Relaxed structures from a DFT study of these cases:
- an In vacancy with added 3 H near the interface of amorphous HfO2 on amorphous In2O3
- an In vacancy near the interface of amorphous HfO2 on amorphous In2O3

They can include metastable forms and reference structures, such as a clean host or a free molecule. Learned potentials proposed many of the starting structures, and made any amorphous part.

A periodic cell (H3Hf40In51O158), relaxed in HSE06:
252
Lattice="11 0 0 0 11 0 0 0 26.2338" pbc="T T T"
Hf 5.319 5.567 0.141
O 10.905 9.529 0.068
O 10.982 4.568 0.348
O 9.51 7.245 0.336
Hf 7.734 8.25 0.285
O 5.825 9.539 0.267
In 9.809 0.25 0.618
O 1.103 0.89 0.551
O 7.726 0.907 0.733
O 3.756 6.625 0.659
In 1.676 5.772 0.829
O 2.724 3.756 0.979
O 2.801 9.745 1.153
In 5.739 0.443 1.383
In 0.764 2.93 1.366
In 4.376 8.435 1.531
O 3.804 1.373 1.595
O 8.69 9.455 1.739
O 9.93 1.975 1.866
O 6.589 7.566 1.929
In 7.987 2.892 1.977
O 5.578 4.793 1.955
In 10.665 8.451 2.011
O 1.401 7.34 2.271
In 2.156 0.229 2.463
O 6.128 2.16 2.61
In 4.229 3.238 2.63
O 0.98 4.782 2.812
O 8.379 4.784 2.823
O 0.256 10.243 3.152
O 5.66 10.292 3.195
O 1.363 2.015 3.26
In 6.707 5.935 3.303
In 7.405 9.112 3.374
O 4.212 7.776 3.514
In 10.183 5.375 3.631
O 9.869 7.46 3.745
In 10.325 1.482 3.898
In 2.442 6.62 3.893
O 8.302 2.068 4.063
O 3.489 4.709 4.095
In 6.375 1.038 4.483
O 2.697 10.665 4.506
O 4.254 2.239 4.559
In 1.642 3.688 4.577
O 7.135 7.51 4.7
O 10.484 3.488 4.756
O 7.925 10.447 4.861
In 4.271 9.257 5.004
In 0.883 9.717 5.128
O 6.484 4.955 5.19
O 2.31 8.151 5.461
In 8.355 3.56 5.561
O 1.286 5.644 5.553
O 10.711 0.528 5.685
O 9.244 5.485 5.72
In 9.049 7.518 5.72
In 4.822 3.822 5.79
O 5.103 0.021 5.995
In 3.201 1.059 6.055
O 6.677 2.453 6.142
O 1.776 2.631 6.385
In 6.125 6.577 6.54
O 10.398 8.932 6.459
In 9.018 10.584 6.584
O 4.862 8.25 6.771
In 10.856 4.823 6.988
O 4.351 5.491 6.998
In 2.616 6.712 7.04
O 4.237 2.466 7.437
O 9.644 3.069 7.411
O 7.628 7.808 7.384
In 0.354 1.582 7.52
O 1.92 10.939 7.501
In 5.989 1.258 7.677
O 7.463 10.708 7.922
O 1.708 4.963 8.149
O 10.388 6.502 8.141
In 5.946 9.218 8.311
O 10.197 0.056 8.367
O 7.383 5.145 8.528
O 1.8 7.686 8.642
In 0.379 9.17 8.565
In 3.005 3.507 8.694
O 4.718 10.922 8.912
In 8.601 6.912 9.005
In 8.522 3.43 9.335
O 1.524 2.105 9.367
O 6.804 2.086 9.4
In 2.685 0.235 9.499
O 5.531 7.471 9.526
O 9.617 8.803 9.682
In 0.816 5.966 9.754
O 10.342 4.351 9.868
In 8.768 10.829 9.935
O 4.244 4.279 10.114
In 6.015 5.301 10.071
O 6.8 9.967 10.292
H 3.739 7.246 10.445
H 5.832 7.729 10.411
O 1.41 9.894 10.394
In 5.662 0.858 10.692
O 9.338 1.794 10.654
O 8.085 6.947 10.973
In 0.242 2.871 11.05
O 3.083 6.982 11.107
H 6.636 9.401 11.11
O 3.672 1.034 11.188
O 7.519 4.167 11.259
O 1.578 4.581 11.449
O 0.35 7.035 11.468
In 9.587 8.189 11.785
In 1.855 8.514 11.868
In 3.573 5.03 11.993
O 5.523 6.1 11.98
O 9.03 10.215 12.042
O 6.77 1.025 12.372
In 8.2 2.552 12.418
O 6.21 8.812 12.494
O 0.936 1.594 12.702
In 7.677 5.752 12.653
O 10.095 3.671 12.823
In 3.041 1.84 12.972
In 0.153 5.456 12.996
O 4.339 3.393 13.121
O 0.241 9.002 13.287
O 9.394 6.795 13.411
O 3.285 8.783 13.374
In 7.279 10.287 13.411
In 10.482 10.92 13.394
Hf 5.03 7.585 13.55
O 9.239 1.518 14.012
O 3.82 5.832 14.062
O 7.141 3.393 14.171
O 1.397 4.02 14.231
O 6.51 5.965 14.349
O 3.729 0.704 14.531
Hf 0.092 2.615 14.6
O 8.793 9.381 14.728
Hf 5.265 4.172 14.778
O 0.681 6.446 14.778
In 2.386 10.087 14.785
O 0.647 0.472 15.084
O 6.914 0.333 15.215
Hf 10.368 7.98 15.19
O 5.888 8.264 15.173
Hf 7.915 2.205 15.641
Hf 2.357 5.533 15.563
O 9.63 3.611 15.671
O 1.141 8.809 15.806
O 3.492 3.805 15.906
O 8.981 6.512 16.157
Hf 6.91 6.899 16.241
Hf 4.858 0.557 16.302
O 5.838 2.589 16.251
O 3.227 7.015 16.532
O 3.666 9.878 16.505
O 9.219 0.825 16.614
O 0.886 2.426 16.561
O 5.663 5.311 16.573
Hf 8.132 10.107 16.595
O 9.866 9.024 17.003
Hf 9.283 4.789 17.271
Hf 0.133 0.784 17.427
O 1.643 4.975 17.397
Hf 2.378 8.507 17.413
O 7.976 3.249 17.479
O 7.179 8.472 17.46
Hf 2.529 3.108 17.644
O 6.311 10.912 17.556
O 3.589 1.215 17.683
Hf 6.19 4.033 17.978
O 7.532 5.666 18.223
O 0.711 7.409 18.172
O 1.227 10.258 18.176
O 4.351 3.524 18.53
O 10.505 4.463 18.782
O 8.504 10.192 18.836
O 1.446 1.66 18.938
O 10.045 1.515 19.038
Hf 10.222 8.637 19.009
Hf 6.506 9.664 19.112
Hf 1.204 5.785 19.338
O 3.15 8.987 19.317
Hf 2.86 0.11 19.411
O 2.079 3.851 19.641
O 5.786 7.858 19.557
O 3.138 6.202 19.677
O 8.995 7.302 19.828
O 4.924 10.741 19.889
Hf 0.173 2.932 20.107
O 6.11 4.478 20.079
Hf 7.118 6.414 20.227
Hf 8.913 0.545 20.432
Hf 4.051 3.671 20.497
O 10.483 9.991 20.466
O 7.182 1.786 20.597
Hf 3.991 7.608 20.635
O 0.422 7.537 20.658
O 3.628 1.696 20.787
O 7.153 10.232 21.047
O 0.267 4.965 21.159
O 9.554 2.468 21.317
O 8.414 5.162 21.296
O 1.956 10.719 21.256
Hf 5.597 0.773 21.507
O 5.473 6.599 21.659
Hf 7.431 3.487 21.808
Hf 9.854 6.587 21.865
Hf 0.848 9.129 21.877
O 1.054 2.479 21.976
O 3.173 4.702 21.956
O 7.811 7.593 22.01
O 5.352 2.869 22.115
O 2.736 7.992 22.172
O 9.229 0.154 22.405
O 9.989 8.546 22.733
O 4.256 10.93 22.734
Hf 2.479 1.088 22.808
Hf 8.007 9.566 22.909
Hf 1.28 4.473 22.984
Hf 10.221 1.772 23.253
O 6.491 4.744 23.258
O 0.506 6.442 23.262
O 6.758 0.282 23.523
O 8.195 2.724 23.464
Hf 6.606 6.75 23.477
Hf 4.426 4.394 23.559
O 0.804 0.54 23.739
O 6.166 8.785 23.681
O 2.985 2.826 23.809
O 9.039 6.305 23.946
O 1.147 8.984 23.946
O 10.719 3.653 23.957
O 4.669 6.363 24.236
Hf 2.623 7.301 24.153
O 2.523 5.242 24.393
Hf 5.036 10.305 24.543
Hf 10.442 7.875 24.769
O 8.575 9.069 24.85
O 3.136 0.452 24.855
O 9.381 1.122 25.013
O 3.523 8.934 24.966
Hf 7.444 1.756 25.077
In 9.399 4.707 25.281
O 4.93 3.857 25.464
O 5.487 1.143 25.566
O 6.853 6.625 25.616
Hf 1.802 10.138 25.611
O 1.231 7.275 25.678
In 3.524 2.259 25.87
O 7.898 3.536 26.123

A periodic cell (H3Hf40In51O158, charge +5, net moment 1 μB), relaxed in HSE06:
252
Lattice="11 0 0 0 11 0 0 0 26.2338" pbc="T T T"
O 9.508 7.093 0.184
Hf 7.681 8.091 0.209
Hf 5.787 5.343 0.335
In 1.92 5.453 0.359
O 4.045 6.237 0.446
O 5.797 9.37 0.355
O 0.022 4.464 0.466
O 0.953 0.84 0.589
In 9.762 0.154 0.687
O 7.696 0.916 0.764
O 2.741 3.54 0.995
O 2.676 9.787 1.018
In 3.968 8.211 1.058
In 5.799 0.24 1.518
In 0.745 2.826 1.468
O 8.629 9.316 1.614
O 3.9 1.223 1.696
O 6.852 6.877 1.652
O 1.652 7.12 1.698
In 10.79 8.178 1.813
In 7.907 2.816 1.911
O 9.832 1.864 2.055
O 5.753 4.381 2.098
In 2.16 0.119 2.484
In 4.268 2.998 2.767
O 6.287 1.9 2.885
O 1.102 4.685 2.993
O 4.223 7.6 3.041
O 0.358 9.992 2.983
O 8.395 4.331 3.243
O 1.408 1.904 3.307
In 7.451 8.911 3.268
In 6.777 5.665 3.416
In 2.491 6.344 3.473
O 5.799 10.159 3.459
O 10.091 7.232 3.555
In 10.244 5.17 3.763
In 10.353 1.381 3.998
O 3.598 4.517 4.144
O 7.118 7.339 4.547
O 2.807 10.465 4.577
In 1.687 3.512 4.734
In 4.265 8.879 4.693
O 8.696 9.561 4.737
In 6.233 0.929 4.754
O 4.261 2.02 4.781
O 10.455 3.292 4.875
In 0.919 9.446 4.918
O 8.403 1.322 4.998
O 2.243 7.814 4.981
O 6.607 4.848 5.408
In 9.166 7.627 5.498
O 0.093 0.427 5.659
O 1.308 5.391 5.654
O 9.327 5.545 5.746
In 8.374 3.423 5.757
In 4.931 3.709 5.809
O 4.607 7.49 6.203
In 3.171 0.745 6.254
In 9.198 10.671 6.301
O 5.176 10.792 6.268
O 6.507 2.366 6.465
O 10.648 8.884 6.479
O 1.977 2.504 6.569
In 6.394 6.606 6.635
In 2.804 6.442 6.686
In 10.839 5.038 7.112
O 7.88 7.934 7.188
O 4.211 4.868 7.312
O 9.699 3.272 7.544
In 0.308 1.597 7.583
O 1.758 10.846 7.829
In 5.911 0.851 7.926
O 9.554 0.491 8.107
O 3.973 1.631 8.239
O 2.19 7.728 8.21
O 1.647 4.958 8.299
O 7.517 5.367 8.448
O 10.584 6.747 8.363
In 0.578 9.062 8.383
In 3.046 3.501 8.526
In 8.694 7.283 8.937
O 5.482 7.345 8.965
H 6.141 8.057 9.034
In 8.54 3.53 9.35
O 6.938 9.939 9.279
O 6.966 1.772 9.403
O 1.346 2.188 9.434
In 3.664 8.348 9.424
O 4.723 10.213 9.371
O 9.888 9.162 9.622
In 2.713 0.544 9.711
In 6.018 5.402 9.836
In 0.803 5.891 9.885
In 8.602 0.211 9.96
O 4.368 4.15 10.164
O 10.194 4.563 10.193
O 5.866 10.063 10.196
O 2.071 9.627 10.32
O 9.367 2.011 10.756
O 8.103 7.323 10.916
In 5.518 2.407 11.025
O 7.138 3.966 11.001
In 0.247 2.954 11.108
O 3.314 7.186 11.134
O 3.653 1.491 11.318
O 0.435 7.168 11.471
O 1.599 4.685 11.556
H 5.004 7.014 11.559
In 9.754 8.465 11.626
O 5.595 6.253 11.737
O 8.874 10.383 11.937
In 3.572 5.226 11.993
In 1.976 8.514 12.094
H 5.64 8.997 12.192
O 6.779 1.353 12.275
In 8.232 2.911 12.495
O 0.847 1.633 12.743
In 7.332 6.92 12.815
O 10.134 3.796 12.943
In 10.944 5.637 12.902
O 4.506 3.618 13.037
O 6.114 8.843 13.018
In 2.908 2.253 13.142
O 0.243 9.211 13.18
In 7.238 10.648 13.296
In 10.328 0.051 13.39
O 9.352 7.144 13.367
O 3.281 9.038 13.586
O 9.163 1.666 14.01
O 3.825 6.046 14.072
O 1.6 3.886 14.199
O 7.145 3.624 14.25
O 6.389 6.32 14.535
O 3.607 0.989 14.609
Hf 0.071 2.683 14.621
O 8.817 9.6 14.593
O 0.648 6.46 14.66
Hf 5.335 4.407 14.814
In 2.227 10.424 14.839
Hf 4.508 8.037 14.872
O 0.476 0.578 15.129
Hf 10.367 8.129 15.104
O 6.841 0.484 15.164
Hf 2.309 5.503 15.462
Hf 7.909 2.316 15.669
O 9.653 3.695 15.685
O 6.261 8.586 15.74
O 1.179 8.825 15.663
O 3.566 3.929 15.897
O 3.834 9.742 16.12
Hf 4.884 0.676 16.232
O 9.121 6.593 16.184
O 5.868 2.659 16.302
O 3.312 7.189 16.285
Hf 7.127 6.934 16.5
Hf 8.049 10.157 16.489
O 9.117 0.898 16.593
O 0.867 2.507 16.587
O 5.72 5.405 16.668
O 9.963 9.323 16.842
Hf 9.367 4.811 17.309
O 1.669 5.103 17.327
Hf 0.073 0.849 17.408
Hf 2.22 8.561 17.395
O 8.028 3.306 17.517
O 6.233 10.789 17.478
O 3.609 1.22 17.627
Hf 2.533 3.187 17.655
O 7.771 8.437 17.76
O 1.454 10.439 17.846
Hf 6.209 4.036 18.003
O 0.611 7.535 18.145
O 7.619 5.69 18.231
O 4.363 3.502 18.539
O 10.571 4.509 18.813
Hf 9.871 8.669 18.805
O 8.474 10.418 18.802
O 1.471 1.726 18.933
O 10.064 1.597 19.056
Hf 6.545 9.727 19.125
O 3.137 9.107 19.157
O 5.808 7.887 19.322
Hf 2.888 0.195 19.372
Hf 1.178 5.867 19.376
O 3.098 6.367 19.49
O 2.103 3.945 19.624
O 9.03 7.242 19.891
O 4.933 10.744 19.913
Hf 0.207 2.967 20.142
O 6.117 4.483 20.07
Hf 7.115 6.433 20.205
O 10.486 9.914 20.243
Hf 8.932 0.624 20.442
Hf 4.088 3.675 20.517
Hf 4.008 7.728 20.451
O 7.194 1.803 20.609
O 0.492 7.41 20.695
O 3.647 1.712 20.793
O 7.172 10.261 21.056
O 0.28 4.922 21.232
O 8.416 5.149 21.235
O 1.904 10.775 21.204
O 9.573 2.494 21.366
O 5.452 6.699 21.44
Hf 5.604 0.79 21.535
Hf 0.816 9.126 21.72
Hf 7.444 3.505 21.822
Hf 9.855 6.533 21.811
O 1.078 2.46 21.989
O 3.204 4.727 21.955
O 7.78 7.595 21.992
O 2.781 8.13 22.006
O 5.367 2.86 22.136
O 9.317 0.127 22.391
O 9.989 8.529 22.621
O 4.259 10.922 22.749
Hf 2.483 1.073 22.801
Hf 8.015 9.574 22.875
Hf 1.36 4.351 23.009
O 6.452 4.818 23.144
O 0.793 6.473 23.168
Hf 10.198 1.8 23.323
Hf 6.409 6.836 23.328
O 6.762 0.331 23.549
O 8.189 2.758 23.511
Hf 4.451 4.383 23.598
O 6.13 8.86 23.631
O 3 2.817 23.782
O 4.506 6.453 23.838
O 1.141 9.051 23.833
O 0.824 0.625 23.863
O 9.328 6.267 23.855
Hf 2.658 7.335 23.905
O 10.768 3.662 24.024
O 2.559 5.172 24.482
Hf 10.383 7.96 24.643
Hf 5.018 10.303 24.56
O 8.543 9.02 24.79
O 3.168 0.463 24.855
O 3.468 8.865 25.008
O 9.329 1.107 25.069
Hf 7.411 1.755 25.075
O 6.847 6.572 25.336
O 1.105 7.023 25.344
O 5.082 3.796 25.449
In 9.484 4.83 25.381
Hf 1.671 10.27 25.495
O 5.51 1.037 25.667
In 3.656 2.21 25.897
O 7.831 3.696 26.181
O 10.874 9.42 26.218

A periodic cell (Hf40In52O158), relaxed in r2SCAN:
250
Lattice="11 0 0 0 11 0 0 0 26.2338" pbc="T T T"
O 10.893 9.449 0.041
O 0.031 4.459 0.147
Hf 5.326 5.497 0.12
O 9.503 7.11 0.227
Hf 7.784 8.152 0.281
O 5.804 9.473 0.268
In 9.772 0.188 0.544
O 1.043 0.832 0.55
O 7.718 0.88 0.608
O 3.724 6.506 0.625
In 1.61 5.732 0.871
O 2.742 3.65 0.964
O 2.715 9.684 1.123
In 0.7 2.867 1.327
In 5.822 0.351 1.367
In 4.301 8.362 1.387
O 3.888 1.27 1.614
O 8.718 9.475 1.664
In 7.998 2.985 1.755
O 9.815 1.89 1.905
O 5.609 4.723 1.947
O 6.696 7.467 1.931
In 10.711 8.527 2.091
O 1.317 7.254 2.384
In 2.182 0.18 2.476
O 6.291 2.132 2.554
In 4.215 3.207 2.559
O 0.801 4.628 2.619
O 8.41 4.73 2.787
O 1.373 1.966 3.239
O 0.342 10.239 3.278
O 5.879 10.266 3.305
In 6.742 5.81 3.375
O 4.165 7.83 3.387
In 7.562 8.894 3.401
O 9.552 7.539 3.601
In 10.173 5.493 3.672
In 10.31 1.345 3.867
O 3.379 4.729 4.019
In 2.461 6.759 4.082
In 6.278 1.09 4.399
O 4.447 2.297 4.494
O 10.289 3.402 4.54
In 1.465 3.695 4.475
O 2.905 10.715 4.511
O 8.267 1.555 4.802
O 6.933 7.329 4.774
In 4.451 9.256 4.9
O 0.926 5.696 5.114
O 8.346 9.749 5.132
O 6.615 4.6 5.275
In 1.106 9.838 5.393
In 4.616 4.067 5.641
O 10.826 0.615 5.709
O 2.531 8.184 5.669
In 8.548 3.587 5.761
O 9.237 5.695 5.79
In 9.051 7.845 5.781
O 5.369 0.254 6.093
In 3.391 1.141 6.07
O 2.002 2.798 6.325
In 8.852 0.185 6.547
O 10.73 8.833 6.546
In 6.367 6.48 6.724
O 5.041 8.42 6.672
O 4.463 5.676 6.904
In 0.023 5.341 6.972
O 4.453 2.716 7.306
O 2.034 0.073 7.381
O 7.873 2.38 7.351
O 10.223 3.423 7.367
In 0.472 1.687 7.467
O 7.709 7.865 7.511
In 3.388 7.331 7.662
In 6.056 1.475 7.876
O 1.897 5.338 8.024
O 7.453 10.815 8.118
O 10.186 0.156 8.299
In 5.991 9.321 8.336
O 10.439 6.748 8.398
In 2.957 3.64 8.455
O 7.42 5.146 8.545
In 0.231 9.104 8.584
O 4.62 0.075 8.871
O 1.932 7.933 8.958
In 8.785 3.428 9.08
O 5.201 7.519 9.082
In 8.53 6.911 9.175
O 1.572 2.217 9.312
In 2.592 0.291 9.524
O 6.401 2.331 9.776
In 0.969 6.043 9.788
O 9.51 8.865 9.755
O 10.434 4.474 9.918
In 8.703 10.827 9.899
O 4.034 4.341 10.033
In 6.065 4.461 10.071
O 9.329 1.825 10.536
O 6.494 9.791 10.477
O 1.183 10.087 10.454
In 5.495 0.677 10.808
In 0.282 2.941 11.026
O 7.857 7.233 11.129
In 5.554 7.87 11.14
O 7.854 4.231 11.219
O 3.52 0.952 11.336
O 3.459 7.337 11.431
O 1.646 4.709 11.485
O 0.403 7.148 11.458
O 5.717 5.798 11.724
In 9.608 8.258 11.823
In 1.921 8.639 11.791
In 3.648 5.318 11.95
O 8.906 10.276 12.017
In 8.158 2.511 12.3
O 6.698 0.997 12.421
O 0.903 1.63 12.664
In 7.667 5.757 12.695
O 10.173 3.696 12.82
In 0.18 5.515 12.926
In 3.005 2.117 12.974
O 4.368 3.621 13.085
O 5.762 8.653 13.129
In 10.466 0.036 13.176
O 0.112 9.075 13.278
In 7.164 10.173 13.313
O 9.442 6.787 13.392
O 3.032 9.094 13.52
O 9.206 1.567 13.92
O 7.109 3.406 14.059
O 1.515 3.97 14.2
O 3.982 6.03 14.17
Hf 0.057 2.67 14.542
O 3.592 0.993 14.603
O 6.754 5.931 14.553
O 0.745 6.458 14.715
Hf 4.429 8.079 14.659
O 8.638 9.23 14.702
Hf 5.343 4.293 14.762
In 2.169 10.417 14.824
O 6.847 0.347 15.144
O 0.436 0.551 15.053
Hf 10.394 8.028 15.102
Hf 7.891 2.214 15.544
Hf 2.38 5.489 15.494
O 9.619 3.65 15.592
O 1.143 8.816 15.723
O 6.07 8.365 15.79
O 3.536 3.828 15.893
O 3.805 9.74 16.064
Hf 4.874 0.599 16.175
O 5.86 2.604 16.212
O 9.217 6.545 16.264
O 3.278 7.179 16.288
Hf 7.105 6.819 16.384
O 9.096 0.843 16.531
Hf 8.041 10.09 16.488
O 0.84 2.433 16.558
O 5.647 5.351 16.661
O 10.017 9.411 16.888
Hf 0.047 0.731 17.333
Hf 9.356 4.739 17.254
O 1.704 5.051 17.347
O 7.996 3.231 17.417
Hf 2.238 8.502 17.378
O 6.192 10.677 17.457
O 3.632 1.151 17.614
Hf 2.527 3.097 17.595
O 7.775 8.354 17.721
O 1.508 10.4 17.829
Hf 6.203 3.986 17.952
O 0.62 7.478 18.148
O 7.604 5.61 18.213
O 4.364 3.428 18.499
O 10.57 4.426 18.753
Hf 9.872 8.594 18.772
O 8.428 10.355 18.777
O 1.461 1.634 18.912
O 10.05 1.502 18.976
Hf 6.524 9.622 19.096
O 3.116 8.987 19.222
Hf 2.881 0.107 19.344
Hf 1.181 5.798 19.353
O 5.787 7.79 19.4
O 2.096 3.854 19.586
O 3.121 6.234 19.587
O 9.035 7.153 19.872
O 4.923 10.672 19.877
Hf 0.209 2.883 20.067
O 6.097 4.444 20.053
Hf 7.106 6.371 20.208
O 10.467 9.834 20.223
Hf 8.909 0.551 20.375
O 7.164 1.738 20.528
Hf 4.056 3.604 20.462
Hf 3.994 7.617 20.561
O 0.509 7.366 20.695
O 3.63 1.644 20.756
O 7.15 10.18 21.027
O 0.273 4.881 21.144
O 1.906 10.68 21.191
O 9.557 2.431 21.256
O 8.406 5.095 21.26
Hf 5.597 0.713 21.492
O 5.463 6.616 21.592
Hf 7.415 3.438 21.747
Hf 0.826 9.043 21.748
Hf 9.857 6.503 21.82
O 1.066 2.404 21.935
O 3.181 4.663 21.906
O 7.786 7.565 21.954
O 5.351 2.799 22.096
O 2.762 7.957 22.126
O 9.297 0.064 22.317
O 9.996 8.488 22.65
O 4.24 10.855 22.703
Hf 2.459 1.011 22.779
Hf 8.031 9.504 22.861
Hf 1.282 4.403 22.964
Hf 10.221 1.719 23.194
O 6.47 4.712 23.185
O 0.482 6.358 23.293
O 8.184 2.66 23.377
Hf 6.604 6.714 23.443
O 6.762 0.244 23.46
Hf 4.417 4.343 23.526
O 6.169 8.749 23.656
O 0.799 0.51 23.764
O 2.978 2.761 23.767
O 10.671 3.608 23.848
O 8.972 6.285 23.851
O 1.148 8.935 23.87
Hf 2.622 7.238 24.11
O 4.663 6.32 24.189
O 2.534 5.182 24.356
Hf 5.023 10.24 24.513
Hf 10.453 7.82 24.717
O 3.123 0.382 24.837
O 8.587 9.018 24.81
O 9.361 1.084 24.941
Hf 7.406 1.701 24.968
O 3.528 8.86 24.972
In 9.398 4.721 25.186
O 4.944 3.793 25.431
O 5.471 1.074 25.521
O 6.825 6.584 25.579
Hf 1.762 10.072 25.555
O 1.254 7.254 25.671
In 3.526 2.182 25.847
O 7.849 3.55 25.971
